Computed values

[DD-PBE0 on HSE06 geometries] baddeleyite-type hafnium oxide, complex formed by a nitrogen interstitial and a hydrogen interstitial, charge +1, spin 1/2, about C1 symmetry, nucleus: Hf with 7 O at 2.03 to 2.30 Å and 1 N at 2.86 Å, 2.86 Å from the atom with the most spin (remark: this charge is never the stable one): Voronoi spin population of the atom = 0.004 electrons
[rev-vdW-DF2] SiH3I* → SiH3* + I* on the Si-terminated NiSi2(111) surface (remark: this method missed its lab check): activation energy (E_a) relative to the adsorbed reactant state = 0.31 eV, apparent activation barrier, referenced to the gas-phase reactant = -0.07 eV